We ran DFT-PBEsol on the (100) surface of Pb4Se3Te in Imm2 (12.4 Å film) and found that its surface energy is 0.17 J/m2.
When a (11-20)-oriented La2BiS surface in No. 166 (t_film = 10.9 Å) is calculated with DFT (LDA) (remark: doubtful: it includes the strain energy of another functional's geometry), the surface energy is 0.99 J/m2.
We ran HISS on a (110)-oriented La2O surface in No. 123 (t_film = 10.2 Å) (remark: doubtful: it includes the strain energy of another functional's geometry) and found that its surface energy is 0.63 J/m2.
When a (0001)-oriented Ca3InN3 surface in No. 176 (t_film = 7.5 Å) is calculated with rMS-RPBEl (remark: doubtful: it includes the strain energy of another functional's geometry), the surface energy is 0.44 J/m2.
When a (11-20)-oriented MnFe2Ni surface in No. 166 (t_film = 6.1 Å) is calculated with DFT-r2SCAN (remark: doubtful), the surface energy is 2.05 J/m2.
We ran DFT-HSE06 on a (110)-oriented B2 VTc surface (t_film = 8.5 Å) (remark: doubtful: it includes the strain energy of another functional's geometry) and found that its surface energy is 3.47 J/m2.
We ran DFT-PBEsol on a (010)-oriented Y3RhNi surface in No. 11 (t_film = 7.9 Å) and found that its surface energy is 1.28 J/m2.
We ran DFT-r2SCAN on a (11-20)-oriented Mg2Pb3S3Se2 surface in No. 166 (t_film = 8.0 Å) and found that its surface energy is 0.32 J/m2.
When the (100) surface of BaCuCoF6 in C2 (8.4 Å film) is calculated with DFT-r2SCAN (remark: doubtful: it includes the strain energy of another functional's geometry), the surface energy is 0.44 J/m2.
When a (110)-oriented MnFe2Pt2Ni surface in No. 123 (t_film = 3.8 Å) is calculated with DFT-r2SCAN (remark: not the ground state; doubtful: it includes the strain energy of another functional's geometry), the surface energy is 2.01 J/m2.
We ran DFT-r2SCAN on a (110)-oriented ScTiCu4Al2 surface in No. 141 (t_film = 4.3 Å) and found that its surface energy is 1.79 J/m2.
We ran r2SCAN+D3(BJ)+SOC on a (100)-oriented Mg3Hf2TiN6 surface in No. 12 (t_film = 13.2 Å) (remark: doubtful: it includes the strain energy of another functional's geometry) and found that its surface energy is 1.56 J/m2.
When a (110)-oriented CuGeP2 surface in No. 122 (t_film = 3.7 Å) is calculated with PET-OMAD-S (machine-learned potential), the surface energy is 0.84 J/m2.
When a (100)-oriented ordered MgS0.2Te0.8 surface in No. 119 (t_film = 9.0 Å) is calculated with PET-MAD-S 1.6+D3(BJ) (machine-learned potential) (remark: doubtful: the cells may differ in a second way, such as a distortion that only some of them made, so their differences needn't come from the stated change), the surface energy is 0.50 J/m2.
We ran DFT-PBEsol on a (101)-oriented Co5Pt4Ni4 surface in No. 87 (t_film = 10.2 Å) and found that its surface energy is 2.71 J/m2.
We ran DFT-PBEsol on a (10-10)-oriented RhPdO2 surface in No. 166 (t_film = 5.2 Å) and found that its surface energy is 1.67 J/m2.
When a (110)-oriented Ta2CN surface in No. 36 (t_film = 4.1 Å) is calculated with DFT-HSE06 (remark: doubtful: it includes the strain energy of another functional's geometry), the surface energy is 2.84 J/m2.
We ran vdW-DF2 on a (110)-oriented V2CrMn surface in No. 225 (t_film = 4.0 Å) (remark: doubtful: it includes the strain energy of another functional's geometry) and found that its surface energy is 2.56 J/m2.
We ran HISS on a (100)-oriented Fe3Ir8 surface in No. 12 (t_film = 8.1 Å) (remark: doubtful: it includes the strain energy of another functional's geometry) and found that its surface energy is 3.27 J/m2.
When a (001)-oriented Ti2AlO5 surface in No. 63 (t_film = 19.3 Å) is calculated with DFT-HSE06 (remark: doubtful: it includes the strain energy of another functional's geometry), the surface energy is 1.59 J/m2.
We ran BEEF-vdW on a (110)-oriented Sc5PdGa4 surface in No. 123 (t_film = 7.0 Å) (remark: doubtful: it includes the strain energy of another functional's geometry) and found that its surface energy is 1.25 J/m2.
When a (110)-oriented BeCdO2 surface in No. 122 (t_film = 9.8 Å) is calculated with DFT-r2SCAN, the surface energy is 1.08 J/m2.
We ran DFT-PBEsol on a (100)-oriented Sc2NiIn2Sn4 surface in No. 65 (t_film = 4.2 Å) and found that its surface energy is 0.98 J/m2.
We ran r2SCAN+SOC on a (110)-oriented TiMoGe4 surface in No. 22 (t_film = 6.4 Å) (remark: doubtful: it includes the strain energy of another functional's geometry) and found that its surface energy is 1.18 J/m2.